Nb2Se9 (P-1), F on Se's site, site 2i at 0.23 0.43 0.09 by r2SCAN+rVV10 with HSE06 band edges (remark: further charges may be stable) → unpaired electrons (charge 0) 1, unpaired electrons (charge -1) 0.00
ordered Hg₀.₂₅Cd₀.₇₅Te (P4̄3m), tellurium-on-cadmium antisite by r2SCAN+rVV10 with HSE06 band edges (remark: further charges may be stable) → unpaired electrons (charge +2) 0.00, unpaired electrons (charge +1) 1, unpaired electrons (charge 0) 0.00, unpaired electrons (charge -2) 0.00